Calculated properties

According to optB88-vdW, the (100) surface plane of tetragonal VIr8 (space group I4/mmm) (8.1-Å-thick slab) has a WF of 5.16 eV.
According to DFT-PBEsol, tetragonal RuNbO4 (space group P-421m) has a bulk modulus B0 of 272 GPa.
According to OFR2, an Ir atom occupying a Rh lattice site (Ir_Rh) (site 1 of 5) in tetragonal Rh12CoNi3 (space group P4/mmm) (8.33% Ir doping) has a DOS within ~0.4 eV of EF of 1.365 states/eV per atom, a spin polarization P close to the Fermi level of -5.37 % and a largest local spin magnetic moment μ_spin of 1.799 μ_B.
At the DFT-PBEsol level, a Re atom occupying a Mn lattice site (Re_Mn) (site 1 of 2) in hexagonal Mn4AuC2As (space group P-6m2) (on 1 of 16 sublattice sites) shows a DOS within ~0.4 eV of EF of 0.589 states/eV per atom, a spin polarization P close to the Fermi level of -21.65 %, a total spin moment per cell of 30.58 μ_B and a largest local spin magnetic moment μ_spin of 2.164 μ_B.
At the DFT-r2SCAN level, the (010) surface plane of monoclinic Ga2Ti2O7 (space group P21/c) (14.7-Å-thick slab) shows an electron affinity χ of 4.12 eV.
At the DFT-PBEsol level, orthorhombic SrLaCo (space group Cmcm) shows an atomic volume of 30.6 Å³/atom.
According to PBEsol+SOC, rhombohedral LaPd3RhHg (space group R3m) (remark: doubtful: it includes the strain energy of another functional's geometry) has a formation enthalpy of -0.52 eV/atom.
At the DFT-PBEsol level, a neutral Cu-site vacancy (V_Cu) (4-fold site) in tetragonal CaCu2P2 (space group P4/nmm) (30 atoms/cell) shows a DOS within ~0.4 eV of EF of 0.331 states/eV per atom.
According to DFT-HSE06, the (10-11) surface plane of hexagonal MgCu6Zn6 (space group P6/mmm) (7.6-Å-thick slab) (remark: doubtful: it includes the strain energy of another functional's geometry) has an E_surf of 1.22 J/m².
According to PET-MAD-S 1.6 (machine-learned potential), a Hf atom occupying a La lattice site (Hf_La) in monoclinic La2Ir2Cu (space group C2/m) (on 1 of 12 sublattice sites) has an energy of substitution of 0.28 eV.
At the r2SCAN+D3(BJ) level, a Ge atom occupying a Cu lattice site (Ge_Cu) in delafossite YCuO2 (space group R-3m) (on 1 of 7 sublattice sites) (remark: doubtful: the result may have an error that comes from the set-up or the analysis) shows a largest local spin magnetic moment μ_spin of 0.117 μ_B.
According to DFT-r2SCAN, a neutral Ni-site vacancy (V_Ni) (next to 2 Cr and 10 Ni) in cubic CrNi7 (space group Fm-3m) (32 atoms/cell) has a DOS within ~0.4 eV of EF of 1.216 states/eV per atom, a spin polarization P close to the Fermi level of -26.71 %, a total spin moment per cell of 28.03 μ_B and a largest local spin magnetic moment μ_spin of 2.858 μ_B.
According to DFT-r2SCAN, a (100) slab of MgRh2Zn2 (~14 Å thick, indexed on the ordered crystal's axes, outermost Zn replaced by In) has a WF of 4.14 eV.
According to PET-OMat-S (machine-learned potential), orthorhombic Ba4TiCoO8 (space group Cmmm) has a Debye temperature from elastic constants of 384.4 K.
At the vdW-DF3-opt1 level, K2HgSnTe4 (space group I-42m) shows an atomic volume of 33.0 Å³/atom.
According to optB88-vdW, tetragonal Bi2VSbO8 (space group I-4) has a hole conductivity effective mass (directional harmonic mean) of 1.273 m0.